Calculated properties

Formula	Case	Functional	Remark	Result
amorphous indium-zinc oxide (1:5 In:Zn)	O atom (of those within 4 Å) whose 1s level changes most at an O vacancy (charge 0)	LAK on r2SCAN geometries	such values missed their lab check; a learned potential made the glass; some sites may ionize in a larger cell; some sites include a lasting rearrangement of the glass	unsigned ¹⁷O QCC (C_Q), avg. of 24 sites 2.30 MHz; ¹⁷O NMR quadrupolar coupling magnitude abs(C_Q), lowest of 24 sites 0.81 MHz; largest absolute ¹⁷O quadrupole coupling constant C_Q among 24 sites 4.07 MHz; site-to-site variation in the absolute ¹⁷O quadrupole coupling constant C_Q (1σ, 24 sites) 0.99 MHz; 9-site mean of the magnitude of C_Q = eQV_zz/h for O-17 bound to 1 In and 3 Zn 2.13 MHz; mean ¹⁷O abs(C_Q), 8 sites bonded to 4 Zn 2.28 MHz
amorphous oxide with a metal composition of In:Ga:Zn = 2:1:3	hydroxyl's O at interstitial H (charge -1; with two electrons trapped on metals)	HSE06 on r2SCAN geometries	such values missed their lab check; a learned potential made the glass; most sites may ionize in a larger cell; some sites aren't minima in HSE06; most sites include a lasting rearrangement of the glass; most sites are probably less stable than at charge +1	mean ¹⁷O abs(C_Q), 4 sites bonded to 3 Zn 4.46 MHz
amorphous Ga-Zn oxide (Ga:Zn = 1:2)	O atom (of those within 4 Å) whose 1s level changes most at an O vacancy holding one H (charge +1)	LAK on r2SCAN geometries	such values missed their lab check; a learned potential made the glass; some sites include a lasting rearrangement of the glass	unsigned ¹⁷O QCC (C_Q), avg. of 21 sites 3.11 MHz; ¹⁷O NMR quadrupolar coupling magnitude abs(C_Q), lowest of 21 sites 1.66 MHz; largest absolute ¹⁷O quadrupole coupling constant C_Q among 21 sites 5.55 MHz; site-to-site variation in the absolute ¹⁷O quadrupole coupling constant C_Q (1σ, 21 sites) 1.22 MHz; 5-site mean of the magnitude of C_Q = eQV_zz/h for O-17 bound to 1 Ga and 2 Zn 4.44 MHz; 10-site mean of the magnitude of C_Q = eQV_zz/h for O-17 bound to 1 Ga and 3 Zn 2.33 MHz
amorphous In-Zn oxide (In:Zn = 2:1)	O atom (of those within 4 Å) whose 1s level changes most at an O vacancy holding one H (charge -1; with two electrons trapped on metals)	LAK on r2SCAN geometries	such values missed their lab check; a learned potential made the glass; most sites may ionize in a larger cell; some sites aren't minima in HSE06; some sites include a lasting rearrangement of the glass; most sites are probably less stable than at charge +1	3-site mean of the magnitude of C_Q = eQV_zz/h for O-17 bound to 3 In and 1 Zn 2.17 MHz; mean ¹⁷O abs(C_Q), 5 sites bonded to 4 In 2.18 MHz
amorphous Ga-Zn oxide (Ga:Zn = 1:1)	O atom (of those within 4 Å) whose 1s level changes most at an O vacancy (charge +2)	r²SCAN	such values missed their lab check; a learned potential made the glass; most sites include a lasting rearrangement of the glass	mean ¹⁷O abs(C_Q), 5 sites bonded to 3 Ga 5.75 MHz; 5-site mean of the magnitude of C_Q = eQV_zz/h for O-17 bound to 3 Ga and 1 Zn 2.86 MHz; 7-site mean of the magnitude of C_Q = eQV_zz/h for O-17 bound to 1 Ga and 2 Zn 4.75 MHz
amorphous oxide with a metal composition of In:Ga:Zn = 2:3:1	O atom (of those within 4 Å) whose 1s level changes most at an O vacancy holding two H (charge 0)	r²SCAN	such values missed their lab check; a learned potential made the glass; some sites include a lasting rearrangement of the glass	unsigned ¹⁷O QCC (C_Q), avg. of 8 sites 4.01 MHz; ¹⁷O NMR quadrupolar coupling magnitude abs(C_Q), lowest of 8 sites 1.88 MHz; largest absolute ¹⁷O quadrupole coupling constant C_Q among 8 sites 5.72 MHz; site-to-site variation in the absolute ¹⁷O quadrupole coupling constant C_Q (1σ, 8 sites) 1.37 MHz
amorphous oxide with a metal composition of In:Ga:Zn = 5:1:3	O atom (of those within 4 Å) whose 1s level changes most at an O vacancy holding two H (charge 0)	HSE06 on r2SCAN geometries	such values missed their lab check; a learned potential made the glass; some sites include a lasting rearrangement of the glass	unsigned ¹⁷O QCC (C_Q), avg. of 6 sites 3.38 MHz; ¹⁷O NMR quadrupolar coupling magnitude abs(C_Q), lowest of 6 sites 1.82 MHz; largest absolute ¹⁷O quadrupole coupling constant C_Q among 6 sites 4.93 MHz; site-to-site variation in the absolute ¹⁷O quadrupole coupling constant C_Q (1σ, 6 sites) 1.30 MHz
amorphous oxide with a metal composition of In:Ga:Zn = 1:3:2	O atom (of those within 4 Å) whose 1s level changes most at an O vacancy (charge +2)	HSE06 on r2SCAN geometries	such values missed their lab check; a learned potential made the glass; some sites include a lasting rearrangement of the glass	5-site mean of the magnitude of C_Q = eQV_zz/h for O-17 bound to 1 In and 2 Ga 6.06 MHz; ¹⁷O quadrupole coupling constant magnitude C_Q averaged over the 6 sites where the ¹⁷O bonds to 1 In, 2 Ga and 1 Zn 2.75 MHz; ¹⁷O quadrupole coupling constant magnitude C_Q averaged over the 3 sites where the ¹⁷O bonds to 1 In, 1 Ga and 1 Zn 5.68 MHz; ¹⁷O quadrupole coupling constant magnitude C_Q averaged over the 3 sites where the ¹⁷O bonds to 1 In, 1 Ga and 2 Zn 3.19 MHz
amorphous In-Ga-Zn oxide (In:Ga:Zn = 4:1:1)	O atom (of those within 4 Å) whose 1s level changes most at an O vacancy holding one H (charge -1; with two electrons trapped on metals)	r²SCAN	such values missed their lab check; a learned potential made the glass; most sites may ionize in a larger cell; some sites aren't minima in HSE06; some sites include a lasting rearrangement of the glass; most sites are probably less stable than at charge +1	unsigned ¹⁷O QCC (C_Q), avg. of 23 sites 3.78 MHz; ¹⁷O NMR quadrupolar coupling magnitude abs(C_Q), lowest of 23 sites 0.97 MHz; largest absolute ¹⁷O quadrupole coupling constant C_Q among 23 sites 5.89 MHz; site-to-site variation in the absolute ¹⁷O quadrupole coupling constant C_Q (1σ, 23 sites) 1.44 MHz; 3-site mean of the magnitude of C_Q = eQV_zz/h for O-17 bound to 2 In and 1 Zn 4.31 MHz; mean ¹⁷O abs(C_Q), 6 sites bonded to 3 In 5.16 MHz
amorphous indium-gallium oxide (2:1 In:Ga)	hydroxyl's O at interstitial H (charge -1; with two electrons trapped on metals)	r²SCAN	such values missed their lab check; a learned potential made the glass; most sites may ionize in a larger cell; some sites aren't minima in HSE06; some sites include a lasting rearrangement of the glass; most sites are probably less stable than at charge +1	unsigned ¹⁷O QCC (C_Q), avg. of 33 sites 5.35 MHz; ¹⁷O NMR quadrupolar coupling magnitude abs(C_Q), lowest of 33 sites 3.37 MHz; largest absolute ¹⁷O quadrupole coupling constant C_Q among 33 sites 6.98 MHz; site-to-site variation in the absolute ¹⁷O quadrupole coupling constant C_Q (1σ, 33 sites) 1.05 MHz; mean ¹⁷O abs(C_Q), 5 sites bonded to 2 In 5.98 MHz; 10-site mean of the magnitude of C_Q = eQV_zz/h for O-17 bound to 2 In and 1 Ga 5.50 MHz
amorphous oxide with a metal composition of In:Ga:Zn = 10:1:1	O atom (of those within 4 Å) whose 1s level changes most at an O vacancy holding one H (charge +1)	LAK on r2SCAN geometries	such values missed their lab check; a learned potential made the glass; some sites aren't minima in HSE06	unsigned ¹⁷O QCC (C_Q), avg. of 21 sites 3.17 MHz; ¹⁷O NMR quadrupolar coupling magnitude abs(C_Q), lowest of 21 sites 1.21 MHz; largest absolute ¹⁷O quadrupole coupling constant C_Q among 21 sites 5.46 MHz; site-to-site variation in the absolute ¹⁷O quadrupole coupling constant C_Q (1σ, 21 sites) 1.49 MHz; mean ¹⁷O abs(C_Q), 7 sites bonded to 3 In 4.58 MHz; mean ¹⁷O abs(C_Q), 4 sites bonded to 4 In 2.06 MHz
amorphous oxide with a metal composition of In:Ga:Zn = 3:2:1	hydroxyl's O at interstitial H (charge +1)	LAK on r2SCAN geometries	such values missed their lab check; a learned potential made the glass; some sites include a lasting rearrangement of the glass	unsigned ¹⁷O QCC (C_Q), avg. of 32 sites 5.61 MHz; ¹⁷O NMR quadrupolar coupling magnitude abs(C_Q), lowest of 32 sites 4.48 MHz; largest absolute ¹⁷O quadrupole coupling constant C_Q among 32 sites 6.95 MHz; site-to-site variation in the absolute ¹⁷O quadrupole coupling constant C_Q (1σ, 32 sites) 0.69 MHz; 3-site mean of the magnitude of C_Q = eQV_zz/h for O-17 bound to 1 Ga and 1 Zn 6.42 MHz; mean ¹⁷O abs(C_Q), 4 sites bonded to 2 In 5.56 MHz
low-density amorphous structure of InGaZnO$_{4}$ at 4.75 grams per cubic centimetre	O atom (of those within 4 Å) whose 1s level changes most at an O vacancy holding one H (charge -1; with two electrons trapped on metals)	r²SCAN	such values missed their lab check; a learned potential made the glass; most sites may ionize in a larger cell; some sites aren't minima in HSE06; some sites include a lasting rearrangement of the glass; most sites are probably less stable than at charge +1	unsigned ¹⁷O QCC (C_Q), avg. of 26 sites 4.17 MHz; ¹⁷O NMR quadrupolar coupling magnitude abs(C_Q), lowest of 26 sites 1.54 MHz; largest absolute ¹⁷O quadrupole coupling constant C_Q among 26 sites 6.56 MHz; site-to-site variation in the absolute ¹⁷O quadrupole coupling constant C_Q (1σ, 26 sites) 1.37 MHz; 3-site mean of the magnitude of C_Q = eQV_zz/h for O-17 bound to 2 In and 1 Ga 4.89 MHz
amorphous gallium-zinc oxide (2:1 Ga:Zn)	hydroxyl's O at interstitial H (charge -1; with two electrons trapped on metals)	LAK on r2SCAN geometries	such values missed their lab check; a learned potential made the glass; some sites may ionize in a larger cell; some sites aren't minima in HSE06; most sites include a lasting rearrangement of the glass	unsigned ¹⁷O QCC (C_Q), avg. of 34 sites 5.97 MHz; ¹⁷O NMR quadrupolar coupling magnitude abs(C_Q), lowest of 34 sites 3.19 MHz; largest absolute ¹⁷O quadrupole coupling constant C_Q among 34 sites 7.82 MHz; site-to-site variation in the absolute ¹⁷O quadrupole coupling constant C_Q (1σ, 34 sites) 1.15 MHz; mean ¹⁷O abs(C_Q), 9 sites bonded to 2 Ga 6.56 MHz; 7-site mean of the magnitude of C_Q = eQV_zz/h for O-17 bound to 1 Ga and 1 Zn 6.65 MHz
amorphous oxide with a metal composition of In:Ga:Zn = 4:2:3	O atom (of those within 4 Å) whose 1s level changes most at an O vacancy (charge 0)	r²SCAN	such values missed their lab check; a learned potential made the glass; some sites may ionize in a larger cell; some sites include a lasting rearrangement of the glass	¹⁷O quadrupole coupling constant magnitude C_Q averaged over the 4 sites where the ¹⁷O bonds to 1 In, 1 Ga and 1 Zn 4.19 MHz
amorphous indium-gallium oxide (3:1 In:Ga)	O atom (of those within 4 Å) whose 1s level changes most at an O vacancy (charge +2)	LAK on r2SCAN geometries	such values missed their lab check; a learned potential made the glass; some sites aren't minima in HSE06; some sites include a lasting rearrangement of the glass	unsigned ¹⁷O QCC (C_Q), avg. of 35 sites 3.47 MHz; ¹⁷O NMR quadrupolar coupling magnitude abs(C_Q), lowest of 35 sites 1.14 MHz; largest absolute ¹⁷O quadrupole coupling constant C_Q among 35 sites 5.73 MHz; site-to-site variation in the absolute ¹⁷O quadrupole coupling constant C_Q (1σ, 35 sites) 1.24 MHz; 7-site mean of the magnitude of C_Q = eQV_zz/h for O-17 bound to 2 In and 1 Ga 4.38 MHz; 6-site mean of the magnitude of C_Q = eQV_zz/h for O-17 bound to 2 In and 2 Ga 3.19 MHz